Calculated properties

| Compound | Space group | System | Functional | Remark | Result |
|---|---|---|---|---|---|
| elemental silicon-I | - | complex formed by bismuth on a lattice site and sulfur on a lattice site, total spin moment of 0 μB in the +1 charge state and 1 μB in the 0 charge state | DFT-r2SCAN | it has rearranged away from the named sites; depends on the cell's size; such values missed their lab check | Franck–Condon energy EFC in final charge state +1, from the ground-state geometry of initial charge state 0 0.03 eV; SHR in charge state +1, from the geometry of charge state 0 1.1; effective phonon energy ħΩ in charge state +1, along the +1/0 configuration coordinate 30 meV; Franck–Condon energy EFC in final charge state 0, from the ground-state geometry of initial charge state +1 0.03 eV; SHR in charge state 0, from the geometry of charge state +1 0.99; effective phonon energy ħΩ in charge state 0, along the +1/0 configuration coordinate 28 meV |
| atomic O overlayer on θ-CuAl2(101), Al/Cu-terminated | - | in-plane cell area 1.41 nm² | rev-vdW-DF2 | not checked against measurements | average formation energy per adsorbate with respect to O2 gas, 0.7 adsorbates/nm² -4.08 eV |
| amorphous InGaZnO4 with a low mass density of 5.24 g cm⁻³ | - | Ga atom (bonded to 4 O; 3.60 Å from the defect) at an O vacancy with one H 2.5 Å away (charge -1; as H on metal; the missing O was bonded to 1 In and 2 Zn; the metals nearest to the vacant site are Zn at 1.2 Å, In at 1.9 Å, Zn at 2.8 Å, Ga at 3.1 Å and Ga at 3.4 Å) | DFT-r2SCAN | not checked against measurements; a learned potential made the glass; metals trap two of the electrons, and in HSE06 such forms are almost never as stable as charge +1; without the cell's charged background, about 0.2 eV higher per unit of positive charge; with the core hole its sign may differ | ΔEB(Ga 1s, initial state) with respect to the pristine-film Ga average 0.50 eV; Ga 1s binding energy shift in the initial-state approximation, relative to the same atom without the defect 0.08 eV |
| iridium monosilicide | Pnma, orthorhombic | interstitial helium, energetically preferred site, He with 4 Si and 5 Ir neighbors | DFT-r2SCAN | - | smallest ħω of the three localized He modes in a rigid host lattice 80 meV; second-lowest of the three local vibrational mode energies of He (host atoms fixed) 95 meV; highest vibrational mode energy ħω of He (host atoms fixed) 104 meV |
| amorphous indium gallium zinc oxide with an atomic ratio of In:Ga:Zn = 1:4:1 | - | O atom (bonded to 1 In, 1 Ga and 1 Zn; 2.62 Å from the defect) at interstitial H (charge -1; as H on metal; nearest metals Ga at 1.6 Å, Zn at 1.8 Å, Ga at 2.8 Å, Ga at 2.9 Å and Ga at 3.0 Å) | DFT-r2SCAN | not checked against measurements; a learned potential made the glass; usually not the lowest form at this charge; without the cell's charged background, about 0.2 eV higher per unit of positive charge; with the core hole its sign may differ | ΔEB(O 1s, initial state) with respect to the pristine-film O average -0.81 eV; O 1s binding energy shift in the initial-state approximation, relative to the same atom without the defect -0.28 eV |
| amorphous SiO2 with 4.1 OH/nm² | - | band of the C-H stretch of CH bonded to two C and Hf (5 modes per cell) at the reacting site after the step O-H* + (O)2Hf(C5H5)(NMe2)* → (O)3Hf(C5H5)* + HNMe2 (earlier: HfCp(NMe2)3 binds at O-H and loses NMe2 as HNMe2, then the grafted group loses NMe2 as HNMe2 to another O-H), in-plane cell area of 1.5 nm² | r²SCAN+rVV10 | such values missed their lab check in r2SCAN+rVV10; one small patch, and a learned potential made the glass; the product may have lower forms | position of the band's lowest-lying mode in the harmonic approximation 3204 cm-1; highest harmonic normal-mode frequency within the band 3237 cm-1 |
| amorphous Ga-Zn oxide (Ga:Zn = 1:2) | - | Zn atom (bonded to 4 O; 3.27 Å from the defect) at an O vacancy with one H 4.0 Å away (charge -1; as H on metal; the missing O was bonded to 1 Ga and 2 Zn; the metals nearest to the vacant site are Zn at 1.4 Å, Zn at 1.7 Å, Ga at 2.1 Å, Ga at 3.1 Å and Zn at 3.2 Å) | HSE06 on r²SCAN geometries | such values missed their lab check; a learned potential made the glass; metals trap two of the electrons, and in HSE06 such forms are almost never as stable as charge +1 | ⁶⁷Zn NMR quadrupolar coupling parameter C_Q -14.2 MHz |
| otherwise clean InP(110) surface | - | reaction Cl* + H* → HCl(g) (recombinative desorption) at two top atoms that face each other across a trough (In-Cl and P-H), A = 1.47 nm² per surface cell | rev-vdW-DF2//r²SCAN+rVV10 | not checked against measurements | E_rxn to fully separated products 1.23 eV; E_rxn, adsorbed final state, no desorption 0.95 eV; energy of desorption of the gaseous product 0.29 eV |
| the aqueous cleavage of the Si-Si bond of Si(OH)3-Si(GeH3)3 (a cluster model of SiGe) by HF | - | 3 further explicit waters, etchant at 1 mol/L, associative path | ωB97M-V/C-PCM//B3LYP-D4 | this method missed its lab check | Gibbs free energy of the product complex relative to the separated reactants at 25 °C -86.8 kJ/mol |
| surface-bound SiBr3N(CH3)2 on (210)-oriented HfSi (silicon termination, axial lengths b < c < a) | - | - | RPBE//rev-vdW-DF2 | the same calculation in rev-vdW-DF2 missed its lab check | adsorption energy E_ads (negative = bound) 0.17 eV; formation energy relative to CH4(g), NH3(g), SiH4(g), HBr(g) and H2(g) 0.09 eV |
| ordered AlSb0.125As0.875 | F-43m, cubic | interstitial silicon, alloy with an ordered atomic arrangement | DD-RSH-CAM | a lower state may be missing; a further charge may be stable; this method missed its lab check | upper limit of the stable charge-state range 2 e; minimum stable charge state 0.00 e |
| amorphous indium gallium zinc oxide with an atomic ratio of In:Ga:Zn = 10:1:1 | - | Ga atom (bonded to 5 O at 1.81 to 2.07 Å), undefected host, quenched structure no. 5 | r²SCAN with semicore states | such values missed their lab check; a learned potential made the glass | quadrupole interaction constant C_Q of the ⁷¹Ga nucleus -18.8 MHz |
| monoclinic zirconium(IV) oxide | - | complex formed by strontium incorporated on the zirconium sublattice and an oxygen vacancy defect, lowest formation energy configuration for each q | DD-r²SCAN | not checked against measurements | minimum principal component of the elastic dipole tensor for q = 0 (positive = expansive) 7.3 eV; intermediate eigenvalue of the elastic dipole tensor in charge state 0 (positive for lattice expansion) 10.1 eV; largest principal value of the elastic dipole tensor in charge state 0 (positive for lattice expansion) 15.4 eV |
| near-interface V_As–Cl defect at Al2O3 on the cation-terminated In0.5Ga0.5As(001) surface | - | 2.0 Å inside In0.5Ga0.5As from interface 1, the cation-terminated top In0.5Ga0.5As (001) surface capped by Al2O3 | DFT-HSE06 | one site in one model | net magnetic moment (spin only) in charge state 0 0.00 μB; shortest bond distance from the Cl atom, to a neighbouring Ga, charge state 0 2.350 angstrom; IAO charge of the Cl atom, charge state 0 -0.25 e |
| hydroxylated hexagonal La2O3(0001) surface with 10.0 OH/nm² | - | reaction O-H* + O-AlMe2* → (O)2AlMe* + CH4 (later ligand exchange; following O-H* + AlMe3 → O-AlMe2* + CH4; the grafted Al is bonded to one O and one OH of the surface), A = 1.20 nm² per surface cell | transition-state theory on r²SCAN+rVV10 | this method missed its lab check on barriers; may be largely strain; other bonds change too | log10 of the rate constant in s⁻¹ at 100 °C -3.2; log10 of the rate constant in s⁻¹ at 200 °C 0.0; log10 of the rate constant in s⁻¹ at 300 °C 2.2; log10 of the rate constant in s⁻¹ at 400 °C 3.6 |
| vacuum-separated Hf0.5Zr0.5O2 (110) slab containing 8 cation layers and constructed from the monoclinic structure (space group P21/c) | - | Hf planes alternating with Zr planes, HF coverage: 1 per 38 Å² cell on each face | r²SCAN+rVV10 | not checked against measurements; sensitive to the arrangement of H | cation Bader charge averaged over cation layer 7 (layer 1 at the face with the higher vacuum level) 2.67 e; cation Bader charge averaged over cation layer 8 (layer 1 at the face with the higher vacuum level) 2.64 e |
| substitutional C on the Si site near the SiO2/4H-SiC(11-20) interface | - | distance to interface 2 = 2.0 Å, in a-SiO2, nearest neighbors 1 × C, 3 × O | DFT-HSE06 | one site in one model; one charge is only metastable; includes a wider rearrangement of the stack; not converged with the cell's size; its depth differs with its charge; this method missed its lab check | trap energy ET − EV for the 0/-1 transition, with EV of 4H-SiC 3.26 eV; ε(0/-1) relative to the conduction band minimum of 4H-SiC, measured downward -0.13 eV; ε(0/-1) − E_VBM, a-SiO2 5.41 eV; CTL (0/-1) depth below the a-SiO2 CBM 2.06 eV; trap energy ET − EV for the -1/-2 transition, with EV of 4H-SiC 3.15 eV; ε(-1/-2) relative to the conduction band minimum of 4H-SiC, measured downward -0.01 eV |
| gas-phase oxidative-addition pathway from CuI + CH3OH to CuH(CH3O)I | - | - | transition-state theory with Eckart tunneling on CCSD(T)//ωB97X-D3(BJ) | the same calculation in ωB97M-V missed its lab check on rates; a large T1 diagnostic; needs a change of spin, so may be far slower; may be far slower at low pressure; a path in another spin may be far faster; its basis overbinds saddles with such heavy atoms, so the barrier is probably too low | log10 of the high-pressure rate constant k∞ (cm³ molecule⁻¹ s⁻¹) on the triplet potential energy surface at T = 100 °C -52.0; log10 of the high-pressure rate constant k∞ (cm³ molecule⁻¹ s⁻¹) on the triplet potential energy surface at T = 200 °C -43.7; log10 of the high-pressure rate constant k∞ (cm³ molecule⁻¹ s⁻¹) on the triplet potential energy surface at T = 300 °C -38.2; log10 of the high-pressure rate constant k∞ (cm³ molecule⁻¹ s⁻¹) on the triplet potential energy surface at T = 400 °C -34.3 |
| a-Ga-Zn-O (cation ratio Ga:Zn = 5:1) | - | Ga atom (bonded to 4 O; 3.61 Å from the defect) at an O vacancy (charge +2; the missing O was bonded to 3 Ga; nearest metals Ga at 1.9 Å, Ga at 2.6 Å, Ga at 2.8 Å, Ga at 3.0 Å and Ga at 3.0 Å) | DFT-r2SCAN | not checked against measurements; a learned potential made the glass; includes a lasting rearrangement of the glass; without the cell's charged background, about 0.2 eV higher per unit of positive charge; with the core hole its sign may differ | ΔEB(Ga 1s, initial state) with respect to the pristine-film Ga average 0.08 eV; Ga 1s binding energy shift in the initial-state approximation, relative to the same atom without the defect -0.17 eV |
| outward hopping of N atoms at the Ti5Si3(0001) surface with Si/Ti termination | - | N coverage 10.4 atoms/nm² (5 per cell), most weakly bound atom moving from its most stable subsurface site (depth ≤ 2.15 Å) to its most stable surface site, the rest staying adsorbed | rev-vdW-DF2 + harmonic transition-state theory | not checked against measurements; metastable, as a structure with one of the layer's atoms under the surface lies lower; the highest saddle may be that of a move along the surface; rough, as the saddle is mainly a motion of other atoms | log₁₀(k/s⁻¹) at 200 °C -26.0; log₁₀(k/s⁻¹) at 300 °C -19.2; log₁₀(k/s⁻¹) at 400 °C -14.4 |
| the reaction Al(CH3CH(CH2)CH3)2(MeCp)* → Al(CH3CH(CH2)CH3)2* + (MeCp)* on Al-terminated D023-ZrAl3(110) | - | - | rev-vdW-DF2 | - | breaking Al-C bond distance at the TS 2.52 angstrom; ν‡ (magnitude of the imaginary frequency, fixed slab) 94 cm-1; q_ads(TS), net Bader charge -0.67 e; change in forward activation energy on including zero-point energy -0.03 eV |
| a-ZrO2/a-Al2O3 interface with a nearby oxygen vacancy | - | a-Al2O3 side of interface 1, d = 0.1 Å | HISS | one site in one model; shallow levels aren't counted; the defect moves or rebonds away from this site; a lower structure may be missing | lowest-formation-energy charge state with the Fermi level at the valence band edge of amorphous ZrO2 2 e; q(EF = E_CBM), a-ZrO2 -2 e |
| Mo | Im-3m | Al-H pair (Al on Mo's site and interstitial H), 108-site supercell | DFT-r2SCAN | not checked against measurements | binding energy (most stable structure identified, positive for attraction and negative for repulsion) 0.103 eV |
| alpha-gallium mononitride | - | complex formed by aluminum incorporated on the gallium sublattice and interstitial beryllium, charge +2, atom: Al with 4 N at 1.83 to 1.95 Å and 1 Be at 2.24 Å, part of the defect | HSE06 ΔSCF on r²SCAN geometries | such values missed their lab check, which had only other elements | ΔEB(Al 2p) relative to Al_Ga (q = 0) 1.19 eV |
| Si0.5Ge0.5(100)(2×1) with one Cl per dimer atom | - | etch step (*Ge)2(*SiCl)GeCl → the surface without it + GeCl2(g) (GeCl2 leaving, with its neighbour's Cl), Ge site with starting neighbours Cl 2.16 Å, Ge 2.44 Å, Ge 2.45 Å, Si 2.47 Å, cell area 1.22 nm² | HSE06-D3(BJ)//r²SCAN+rVV10 | r2SCAN+rVV10 missed its lab check on desorption; for the first to leave a perfect terrace; one random arrangement of the alloy | ΔE to the separated products 4.97 eV |
| O vacancy with 2 N in place of 2 O beside it near the interface of orthorhombic Hf0.5Zr0.5O2(100) on amorphous Al2O3 | - | a-Al2O3 side of interface 1, d = 0.0 Å | DFT-r2SCAN | one site in one model; a metastable level in HSE06; the defect moves or rebonds away from this site; includes a wider rearrangement of the stack; the same calculation in HSE06 missed its lab check | defect charge transition energy (+1/0) above the valence band edge of orthorhombic Hf0.5Zr0.5O2 1.97 eV |
| product complex of the gas-phase abstraction Rh(Me-amd)(CO)2 + O → Rh(CH3NC(CH2)NCH3)(CO)2 + OH | - | triplet; Me-amd: N,N'-dimethylacetamidinate | ωB97X-D3(BJ) | - | C-H internuclear distance for the bond broken in going from reactants to products 4.56 angstrom; MBO(C–H) for the bond broken during the reaction 0.00; O–H distance (bond formed in the reaction) 0.96 angstrom; bond order (Mayer) of the O–H bond formed on going from reactants to products 0.97 |
| uncharged aqueous species [MoO(NO3)(OH)2(H2O)2] | - | distorted octahedral, doublet, ligand bound by 1 O; ligand, in any protonation state: nitrate | B3LYP-D4/C-PCM with no outer waters | - | distance from the most positive H to its bonded O atom 0.973 angstrom; zero-point energy 249.4 kJ/mol; Mo coordination number 6 |
| F/a-HfO2 at 6.7 F atoms nm⁻² | - | surface Hf atom (bonded to 5 O and F, and to O of the adsorbate; 3.9 Å below the adsorbate-free surface's top heavy atom; one of 2 alike) beside adsorbed atomic O, adsorbed at a surface density of 0.84 × 10¹⁴ per cm² | r²SCAN on r²SCAN+rVV10 geometries | one small patch, and a learned potential made the glass; the surface is metastable, as it has a lower form; a bond of the surface opens | Bader effective charge of hafnium in the ground state 2.67 e; net Bader charge of the core-ionized hafnium atom, core-hole charge included 2.79 e; initial-state Hf 4f7/2 CLS range over like atoms (max − min) 0.09 eV |
| amorphous indium gallium zinc oxide with an atomic ratio of In:Ga:Zn = 3:2:1 | - | O atom (bonded to 3 In and 1 Zn; 2.55 Å from the defect) at an O vacancy with one H 2.8 Å away (charge -1; as H on metal; the missing O was bonded to 4 In; the metals nearest to the vacant site are In at 1.7 Å, In at 2.0 Å, In at 2.2 Å, In at 2.4 Å and Ga at 3.4 Å) | LAK on r²SCAN geometries | such values missed their lab check; a learned potential made the glass; it may ionize in a larger cell; metals trap two of the electrons, and in HSE06 such forms are almost never as stable as charge +1 | ¹⁷O QCC (C_Q) 3.27 MHz |
| NH2- and NH-covered beta-phase Si3N4(0001) (6.0 and 6.0 per nm², respectively) | - | surface N atom (bonded to H and Si, and to Si of the adsorbate; donating an H bond to N; level with the adsorbate-free surface's top heavy atom) beside the adsorbed product of the step N-H* + SiI4 → N-SiI3* + HI, adsorbed at a surface density of 0.67 × 10¹⁴ per cm² | r²SCAN on r²SCAN+rVV10 geometries | the product may have lower forms | Bader effective charge of nitrogen in the ground state -2.04 e; net Bader charge of the core-ionized nitrogen atom, core-hole charge included -1.61 e |
| monoclinic HfO2(001) between Ti3AlC(001) electrodes | - | O atom (bonded to 2 Hf at 2.01 to 2.02 Å and 1 Ti at 2.13 Å; 2.9 Å from the defect's centre; 2.1 Å into the monoclinic HfO2(001) from the electrode's outer plane) at interstitial C (0.5 Å outside the electrode's outer plane) in a stack | PBEsol ΔSCF on r²SCAN geometries | atoms' shifts narrowly missed their lab check; one small model of the interface; the stack's own moments are left out; the oxide's binding energies are probably too high | O 1s XPS peak position in binding energy (EF = 0, calibrated to one measured peak) 530.90 eV |